r2SCAN gives TiCoNi2 in P4/mmm a ρλ along the worst axis of 24.8 ×10⁻¹⁶ Ω m² and a spin polarization P of the electric current of -20 %.
r2SCAN gives Mg₂Pd₈Pt₃ in P-1, no. 2 a Pd 4d PDOS per atom integrated over occupied states of 9.4, an occupied Pd 4d band centre relative to E_F of -2.56 eV, a Pt 5d PDOS per atom integrated over occupied states of 9.1 and an occupied Pt 5d band centre relative to E_F of -3.05 eV.
r2SCAN predicts that La3Rh4Ga4 in I-43m has an EFG V_zz (La) of -23.1 ×10²¹ V/m², an EFG asymmetry parameter η at the La site of 0.00, a magnitude of the La quadrupole coupling constant of 115 MHz, a highest pure quadrupole resonance frequency of lanthanum of 24.6 MHz, an EFG V_zz (Rh) of -2.13 ×10²¹ V/m² and an EFG asymmetry parameter η at the Rh site of 0.00.
r2SCAN gives Sc2SnGe in P21/m a L* (CIELAB colour) of 73, an a* of 2, a CIELAB yellow-blue coordinate b* of -1 and a CIELAB chroma C* of 2.